DFT results

| Formula | System | Method | Remark | Result |
|---|---|---|---|---|
| the aqueous equilibrium C4H8NO4⁺ ⇌ C4H7NO4 + H⁺ | ligand, in any protonation state: L-aspartate | DLPNO-CCSD(T)/CBS//B3LYP-D4 plus ωB97M-V/SMD solvation with no outer waters and a literature proton hydration energy | the same calculation in ωB97M-V/SMD missed its lab check; the method's mean absolute error on like measurements is 3.2 log units | pKa (25 °C) 1.2 |
| reaction [Ni(OH)2(H2O)4]⁺(aq) ⇌ [Ni(OH)3(H2O)3](aq) + H⁺(aq) | - | ωB97M-V/SMD//B3LYP-D4 with 12 explicit outer waters | this method missed its lab check; the method's mean absolute error on like measurements is 1.6 log units | pKa (25 °C) 4.3; standard Gibbs free energy of reaction at 25 °C 24.6 kJ/mol |
| the aqueous equilibrium [NbO(O2)2(H2O)2]⁻ ⇌ [NbO(O2)2(OH)]²⁻ + H2O + H⁺ | ligand, in any protonation state: peroxide | r2SCAN-D4/SMD//B3LYP-D4 with no outer waters and a literature proton hydration energy | the same calculation in ωB97M-V/SMD missed its lab check; the method's mean absolute error on like measurements is 4.0 log units | pKa (25 °C) 5.6 |
| the aqueous equilibrium [Cr(H2PO4)(H2O)5]²⁺ ⇌ [Cr(HPO4)(H2O)5]⁺ + H⁺ | ligand, in any protonation state: phosphate | LC-ωPBE-D3(BJ)/SMD//B3LYP-D4 with no outer waters and a literature proton hydration energy | the same calculation in ωB97M-V/SMD missed its lab check; the method's mean absolute error on like measurements is 4.1 log units | pKa (25 °C) -1.2 |